DFT results

the gas-phase dissociative ionization e⁻ + SiCl(NHMe) → SiCl + NHMe⁺ (rearranged) + 2 e⁻ by ωB97M-V//ωB97X-D3(BJ) (remark: not checked against measurements) -> thermochemical threshold Eth(0 K) 10.28 eV
polar orthorhombic Hf0.5Zr0.5O2 with Si substituting for 6.25% of the cations, (111) film at 0% biaxial strain, one quasi-random Hf15Zr15Si2O64 cell by r²SCAN+rVV10 -> cell volume per cation 33.43 Å³, avg. polar displacement of anions vs. ideal fluorite lattice sites 0.221 Å, average in-plane stress (positive = tensile, negative = compressive) -0.7 GPa